Calculated properties

rev-vdW-DF2 run on bare Al(111) surface, ordered monolayer of the thiol C6H5F9S (R-SH → RS* + ½ H2, R = 1H,1H,2H,2H-perfluorohexyl), surface density 2.42 molecules per nm², 1 in each cell finished: gauche defect count of the molecular tails = 0 per cell, number of adsorbate–surface bonds averaged over the molecules = 2 per molecule, bond length ⟨r(S_mol–Al_surf)⟩ = 2.45 Å
r²SCAN run on an O vacancy with added 2 H near the interface of Al2O3 on Ga-terminated GaAs(001), 0.1 Å into the amorphous Al2O3 from interface 1, the upper cation-terminated (001) face of GaAs against Al2O3 (remark: one site in one model; one charge is only metastable; the same calculation in HSE06 missed its lab check) finished: E(0/-1) − EV, with EV of GaAs = 1.56 eV
DD-PBE0 on HSE06 geometries run on zinc-blende Si0.5Ge0.5 in F-43m, #216, complex of a Si vacancy defect and a Ga atom occupying a Si lattice site (Vac_Si–Ga_Si), an ordered alloy, charge 0, spin 1/2, about C1 symmetry, nucleus: Si with 4 Ge at 2.38 to 2.40 Å, 2.4 Å from the atom with the most spin (remark: the isotropic part lacks core polarization) finished: isotropic part of the ²⁹Si hyperfine tensor = -7.92 MHz, anisotropic part b of the silicon-29 hyperfine interaction (where A∥ = a + 2b) = -4.00 MHz
transition-state theory on RPBE//r2SCAN+rVV10 run on otherwise H-covered Ge(001)-2×1, reaction SiCl4(g) → SiCl3* + Cl* (dissociative adsorption; SiCl3 goes to the Ge atom and Cl to the Sn atom) at neighbouring atoms of two dimers in one row (bare Ge and bare Sn), 2.56 nm² cell (remark: r2SCAN+rVV10 missed its lab check on barriers; a lower path may exist) finished: common logarithm of the barrier-crossing frequency per free site, in s⁻¹, from the gas at 1 Torr and 300 °C = -6.8, common logarithm of the barrier-crossing frequency per free site, in s⁻¹, from the gas at 1 Torr and 400 °C = -5.6, common logarithm of the barrier-crossing frequency per free site, in s⁻¹, from the gas at 1 Torr and 500 °C = -4.6
rev-vdW-DF2 on r2SCAN+rVV10 geometries run on single Zn atom on S-deficient freestanding monolayer 1T-HfS2, with a closest pair of S atoms removed from the top and bottom surfaces (remark: the same calculation in r2SCAN+rVV10 missed its lab check) finished: E_bind at the most favourable binding site, free-atom reference, positive when bound = 0.97 eV, energy relative to an adatom on the pristine sheet at its deepest site = -0.82 eV
r2SCAN+rVV10 run on Mg_6 cluster adsorbed on the α-cristobalite SiO2(101) surface at a coverage of 4.9 single silanols/nm², no chemical reaction with the support (remark: this method missed its lab check; may include a change of the surface itself; the flat form isn't level) finished: E_upright/heaped − E_flat = -0.86 eV
r²SCAN run on monoclinic hafnia, complex of an interstitial Cu atom and a Sc atom occupying a Hf lattice site (Cu_i–Sc_Hf), defect charge of 0 finished: net Bader charge of one oxygen atom located 5.7 Å from the centre of the defect = -1.35 e
r²SCAN run on added boron atom in amorphous Ru50Ta50, in one cell, at the highest saddle of the easiest endless path, with nearby atoms Ru 1.97, Ru 2.00, Ru 2.00, Ta 2.25, Ru 2.51 Å away, without zero-point energy (remark: not checked against measurements; a learned potential made the glass) finished: permeation activation energy of boron per atom, relative to α-rhombohedral B = 0.96 eV, diffusion activation energy = 2.35 eV
r2SCAN+rVV10//rev-vdW-DF2 run on CCCC(CF)O adsorbed on Al/Cu-terminated θ-CuAl2(101) (remark: the same calculation in rev-vdW-DF2 missed its lab check; the surface itself rearranges) finished: formation energy relative to CH4(g), H2O(g), HF(g) and H2(g) = 10.25 eV
PBEsol on r2SCAN geometries run on extra La atom in porous organosilicate glass (SiCOH) with two methyl groups to three Si, net charge 0, mean of per-cell minimum-energy sites (remark: not checked against measurements; the glass is a bond-switching model) finished: insertion energy relative to bulk La = 1.08 eV, incorporation energy relative to an isolated La atom = -3.66 eV
LAK ΔSCF on r2SCAN geometries run on monoclinic HfO2(001) between TaN(001) electrodes, Hf atom (bonded to 1 H at 1.97 Å and 5 O at 1.99 to 2.26 Å; bonded to the added H; 3.2 Å into the monoclinic HfO2(001) from the electrode's outer plane) at interstitial H (1.8 Å into the monoclinic HfO2(001) from the electrode's outer plane) in a stack (remark: atoms' shifts narrowly missed their lab check; one small model of the interface; the stack has a lower, rebuilt form; a final state screened by an electron from the metal, up to 1 eV under the poorly screened one; the oxide's binding energies are probably too high) finished: ΔBE (Hf 4f, Fermi-referenced solid minus vacuum-referenced HfF4 gas) = -7.89 eV
rev-vdW-DF2 run on reaction Si2H6(a) + I(a) → SiH3SiH2(a) + HI(a) on Si-terminated (112) tetragonal MoSi2 precovered to 5.6 I per nm², slab area 1.24 × 10⁻¹⁴ cm² per cell (remark: this method missed its lab check on clean surfaces' barriers; the surface itself rearranges; the layer rearranges into a higher form than its reference, and a lower one may exist; the search may have missed a lower arrangement of the layer) finished: ETS − EIS, with the reactants adsorbed separately as the initial state = 1.32 eV, Ea of the reverse step, with the products adsorbed apart as the reference = 0.84 eV, difference in gas-referenced transition-state energy between the covered and clean surfaces (covered − clean) = 1.31 eV
PBE0-D3(BJ)/SMD//B3LYP-D4 run on aqueous cleavage of the Si-O bond of Si(OSiH3)3-OH (a cluster model of SiO2) by OH⁻ with N(CH3)4⁺, 1 M pre-complexed etchant, +3 explicit H2O, associative route (remark: this method missed its lab check) finished: free energy of activation ΔG_act (25 °C, max. rise from reactants or any prior minimum) = 70.9 kJ mol⁻¹, log10 k (Eyring, per bond, k in s⁻¹, 25 °C, 1 M preassociated etchant) = 0.4
HSE06 on r2SCAN geometries run on a-InGaZnO (In:Ga:Zn = 2:3:1), O atom (bonded to 2 In and 1 Ga; 3.44 Å from the defect) at an O vacancy (charge 0; the missing O was bonded to 2 In and 2 Ga; nearest metals Ga at 1.6 Å, In at 2.0 Å, In at 2.2 Å, Ga at 2.2 Å and Zn at 3.5 Å) (remark: such values missed their lab check; a learned potential made the glass) finished: oxygen-17 quadrupolar coupling C_Q = 6.40 MHz
HSE run on silicon-I, complex of S at a substitutional site and N at a substitutional site (S_Si–N_Si), total magnetic moment 0 μB for q = +1 and 1 μB for q = 0 (remark: depends on the cell's size; such energies were too low in their lab check) finished: vertical emission energy for recombination of a conduction band electron with the defect in charge state +1 = 0.06 eV, vertical electron photoionization energy of the defect in charge state 0 = 0.09 eV, Eem for hole capture at q = 0 (vertical, if radiative) = 1.05 eV, vertical photoionisation energy for hole release from charge state +1 = 1.08 eV
r2SCAN on HSE06 geometries run on wurtzite aluminum nitride, complex of a Si atom occupying an Al lattice site and an O atom occupying a N lattice site (Si_Al–O_N), charge +1, spin 1/2, about Cs symmetry, nucleus: Al with 4 N at 1.88 to 1.91 Å, 2.99 Å from the atom with the most spin, mean of 2 alike (remark: this charge is never the stable one) finished: quadrupole coupling constant CQ(²⁷Al) = 3.62 MHz, atomic spin population (Voronoi partitioning) = 0.008 electrons